First-principles data

| crystal | space group | case | method | calculated band gap [eV] |
|---|---|---|---|---|
| BeZnS2 | Pna21 | (100) surface, 12.4 Å film | HISS | 4.80 |
| K2Pd3Te4 | Fmmm | (001) surface, 20.2 Å film | HSE06 hybrid DFT | 0.97 |
| Nb2WMoC4 | P3m1 | - | HSE06 hybrid DFT | 0.00 |
| (101)-oriented RbCaCl₃ surface | No. 127 | 8.7 Å film | LAK | 5.27 |
| (100)-oriented BaPdGeSi₂ surface | No. 107 | 4.4 Å film | rev-vdW-DF2 | 0.00 |
| La₂GeI₂ | No. 164 | freestanding sheet, 3 layers | HISS | 0.81 |
| CsNaSb | I4/mmm | (100) surface, 8.2 Å film | HSE06 hybrid DFT | 0.00 |
| NiGaSi₂O₆ | No. 146 | - | HSE06 hybrid DFT | 0.00 |
| (110)-oriented Ti₂Fe surface | No. 139 | 6.3 Å film | DFT (PBEsol) | 0.00 |
| (010)-oriented ordered Si₀.₅Ge₀.₂₅Sn₀.₂₅ surface | No. 42 | 4.8 Å film, hydrogen-capped | HSE06 hybrid DFT | 1.65 |
| (100)-oriented BaNi₃P₂ surface | No. 12 | 19.8 Å film | HSE06 hybrid DFT | 0.00 |
| (112̄0)-oriented KBiSTe surface | No. 160 | 6.4 Å film | r2SCAN meta-GGA | 1.23 |